Within LDA, Sr2AsBr (space group R-3m, #166) is found to have a C13 of 27.44 GPa, a C33 of 48.08 GPa, a C44 of 26.03 GPa, a Poisson's ratio (Voigt–Reuss–Hill average) of 0.259, a polycrystalline longitudinal elastic wave velocity v_l of 3.861 km/s and a transverse elastic wave velocity in the polycrystal of 2.202 km/s.
Within PBEsol, TaCoNi2 (space group P4/mmm, #123) is found to have a C13 of 183.2 GPa, a C33 of 393.6 GPa, a C44 of 150.9 GPa, a Poisson's ratio (Voigt–Reuss–Hill average) of 0.285, a polycrystalline longitudinal elastic wave velocity v_l of 5.809 km/s and a transverse elastic wave velocity in the polycrystal of 3.183 km/s.
Within r2SCAN, dipotassium tellurate (space group I4/mmm, #139) (on the lattice of Rb2TeO4) is found to have a C13 of 1.10 GPa, a C33 of 9.32 GPa, a C44 of 18.74 GPa, a Poisson's ratio (Voigt–Reuss–Hill average) of 0.077, a polycrystalline longitudinal elastic wave velocity v_l of 4.076 km/s and a transverse elastic wave velocity in the polycrystal of 2.758 km/s.
TiNi2Zn (space group P4/mmm, #123) was studied in PBEsol, where its C13 equals 145.6 GPa, its C33 equals 215.0 GPa, its C44 equals 76.89 GPa, its Poisson's ratio (Voigt–Reuss–Hill average) equals 0.360, its polycrystalline longitudinal elastic wave velocity v_l equals 5.570 km/s and its transverse elastic wave velocity in the polycrystal equals 2.608 km/s.
Within optPBE-vdW, Nb2WAl (space group P4/mmm, #123) is found to have a C13 of 139.1 GPa, a C33 of 242.5 GPa, a C44 of 85.57 GPa, a Poisson's ratio (Voigt–Reuss–Hill average) of 0.325, a polycrystalline longitudinal elastic wave velocity v_l of 5.317 km/s and a transverse elastic wave velocity in the polycrystal of 2.705 km/s.
Ca6SO2Br6 (space group P-31m, #162) was studied in rVV10, where its C13 equals 12.83 GPa, its C33 equals 39.27 GPa, its C44 equals 7.42 GPa and its Poisson's ratio (Voigt–Reuss–Hill average) equals 0.306.
Within PBEsol, La2FeIr4Si3 (space group P-4m2, #115) (remark: not the ground state) is found to have a C13 of 134.7 GPa, a C33 of 259.6 GPa, a C44 of 74.34 GPa, a largest on-site spin moment of 2.370 Bohr magnetons, a Poisson's ratio (Voigt–Reuss–Hill average) of 0.323 and a polycrystalline longitudinal elastic wave velocity v_l of 4.882 km/s.
BaSrCa2P2O (space group I4mm) was studied in PBEsol, where its C13 equals 27.09 GPa, its C33 equals 97.89 GPa, its C44 equals 29.33 GPa, its Poisson's ratio (Voigt–Reuss–Hill average) equals 0.226, its polycrystalline longitudinal elastic wave velocity v_l equals 5.330 km/s and its transverse elastic wave velocity in the polycrystal equals 3.171 km/s.